{"compound": "gaseous GaMe3(OMe2)⁺", "system": "doublet, cation of: (dimethyl ether)trimethylgallium", "method": "ωB97X-D3(BJ)", "zero-point energy EZP [eV]": 5.136}
{"compound": "4H-SiC", "system": "substitutional S impurity at the Si site, on the quasi-cubic site of Si, net spin 1 μB at charge -1 and 0 μB at charge -2", "method": "DD-r2SCAN", "transition level ε(-/2-) measured from the VBM [eV]": 3.23, "transition level ε(-/2-) measured down from the CBM [eV]": 0.27}
{"compound": "loss of one I atom from adsorbed SiCl3I to the surface, forming SiCl3* and I*, on Si-terminated CoSi2(111)", "method": "RPBE//rev-vdW-DF2", "remark": "the reactant is unbound in this method, so this means little", "activation barrier relative to the adsorbed reactant [eV]": 0.75}
{"compound": "gas-phase dissociation Zr(OMe)4(OH2) → Zr(OMe)3(OH2) + OCH3", "method": "r2SCAN-D4//ωB97X-D3(BJ)", "remark": "not checked against measurements", "BDE at 0 K [eV]": 4.63}
{"compound": "Mn on Mo's site beside a vacancy of Te in free-standing monolayer 2H-MoTe2", "method": "r2SCAN+rVV10", "remark": "not checked against measurements", "Eb (neutral defects, positive if bound) [eV]": 0.91}
{"compound": "non-crystalline In-Zn oxide of metal composition In:Zn = 1:1", "system": "Zn atom (neighbours O at 1.94, 1.97, 2.00 and 2.45 Å; H at 1.66 Å; nearest metal Zn at 2.68 Å; 1.66 Å from the defect) at interstitial H (charge 0; as H on metal; nearest metals Zn at 1.7 Å, In at 2.2 Å, Zn at 2.3 Å, In at 2.6 Å and Zn at 2.9 Å)", "method": "LAK on r2SCAN geometries", "remark": "a learned potential made the glass; the structure isn't a minimum in HSE06; this form is never the stable one in HSE06", "s-orbital spin population in the atom's PAW sphere [electrons]": -0.007, "α minus β p-electron population in the atom's PAW sphere [electrons]": 0.005, "d-orbital spin population in the atom's PAW sphere [electrons]": 0.089}
{"compound": "Y-doped polar orthorhombic Hf0.5Zr0.5O2 (Pca2₁) with Y on 18.8% of cation sites and charge-compensating vacancies on 4.69% of O sites", "system": "stress-free, one quasi-random Hf13Zr13Y6O61 cell, single domain, axis 1 the long one and 3 along the polarization as counted from fluorite", "method": "GGA-PBEsol", "remark": "not checked against measurements; the polar phase is strongly distorted; a more distorted form of the stress-free polar phase is lower; functionals disagree widely", "piezoelectric coefficient d33 [pm/V]": -1.5, "piezoelectric strain coefficient d33,f of a laterally clamped film, along c [pm/V]": -1.71}
{"compound": "adlayer of acac on Ru/Si-terminated CsCl-type RuSi(110)", "system": "1.7 nm² cell, acac: acetylacetonate", "method": "rev-vdW-DF2", "Φ(θ = 4.1 nm⁻²) [eV]": 3.76, "average net Bader charge on each adsorbate at 4.1 nm^-2 [e]": -1.09}
{"compound": "the gas-phase reaction NbF4 → NbF3 + F", "method": "a collision-limit estimate on ωB97M-V//PBE0-D3(BJ)", "remark": "not checked against measurements; a ground state's spin is unsure", "upper limit of log10 k∞ (k∞ in s⁻¹) at 200 °C": -43.5, "upper limit of log10 k∞ (k∞ in s⁻¹) at 300 °C": -32.9, "upper limit of log10 k∞ (k∞ in s⁻¹) at 400 °C": -25.4}
{"compound": "MoO2F adsorbed on Mo(111)", "method": "r2SCAN+rVV10//rev-vdW-DF2", "remark": "the same calculation in rev-vdW-DF2 missed its lab check", "adsorption energy ΔE_ads (exothermic negative) [eV]": -7.24, "energy of formation from Mo(s), HF(g), H2O(g) and H2(g) [eV]": -5.20}
{"compound": "clean W(110) surface", "system": "tetrakis(dimethylamido)hafnium adsorbed on a full inhibitor layer of HCOOH (bound by HCOOH → CHO2* + ½ H2; 7.4 per nm²), less one molecule per cell,, 1.48 nm² cell, gas at 10 Pa", "method": "transition-state theory on rev-vdW-DF2//r2SCAN+rVV10", "remark": "not checked against measurements; a better pose may have been missed; with estimated vibrations", "log10 of the equilibrium fractional coverage of the molecular (non-dissociated) precursor state at 250 °C, ignoring its reactions": -9.0}
{"compound": "second transition state in the aqueous cleavage of the Si-O bond of SiF3-OGe(OH)3 (a cluster model of SiGe's oxide) by HF2⁻", "system": "3 further explicit waters, etchant at 1 mol/L, associative path; at this point: Si-F forms and 4 H transfers", "method": "ωB97M-V/SMD//B3LYP-D4", "Si-O WBO (bond to leaving group)": 0.60, "IAO charge on the central Si atom [e]": 2.01, "intrinsic atomic orbital (IAO) charge of the departing oxygen [e]": -0.96, "Wiberg bond index of the forming Si–F bond": 0.17}